With MACE-MPA-0 (machine-learned potential), we obtain for RbOs<sub>2</sub>S<sub>6</sub> in No. 227 an atomic volume of 23.5 Å³/atom.

Calculations on Ru6GaSn in P-6m2 with r2SCAN meta-GGA yield a magnetic moment of 0.52 μ_B/atom.

Calculations on Ca<sub>2</sub>ZrTiO<sub>6</sub> in No. 99 with DFT (PBEsol) yield an elastic tensor component C<sub>33</sub> of 98.40 GPa, an elastic tensor component C<sub>44</sub> of 21.61 GPa, a Hill-averaged Poisson ratio of 0.340, a v<sub>L</sub> (polycrystal) of 6.325 km/s, a S-wave velocity of the polycrystalline material of 3.116 km/s and an elastic Debye temperature θ<sub>D</sub> of 442.7 K.

Calculations on Cd<sub>3</sub>HgZnTe<sub>5</sub> in No. 8 with MACE-MPA-0 (machine-learned potential) yield a compression modulus of 36 GPa.

Calculations on PtNi<sub>3</sub>Ge<sub>4</sub> in No. 146 with MACE-MPA-0 (machine-learned potential) yield an arithmetic mean of the Voigt and Reuss shear moduli of 18.60 GPa, a VRH Young's modulus of 53.15 GPa, an elastic tensor component C<sub>11</sub> of 150.3 GPa, an elastic tensor component C<sub>12</sub> of 115.6 GPa, an elastic tensor component C<sub>13</sub> of 108.7 GPa and an elastic tensor component C<sub>33</sub> of 154.3 GPa.

Calculations on LaY3Pt4Bi4 in Cm with PET-OMAD-S (machine-learned potential) yield an atomic volume of 25.2 Å³/atom.

With DFT (PBEsol), we obtain for CuZnW<sub>2</sub>O<sub>8</sub> in No. 3 a density of 7.986 g cm⁻³, a mean nearest-neighbour (NN) spacing of 1.876 Å, a lattice parameter along the a axis of 4.631 Å, a lattice constant b of 5.735 Å, a c-axis length of 4.893 Å and a conventional-cell β of 91.72 deg.

Calculations on Hg<sub>2</sub>SSe in No. 166 with DFT (PBE) (remark: doubtful) yield an E<sub>f</sub> of 0.01 eV atom⁻¹.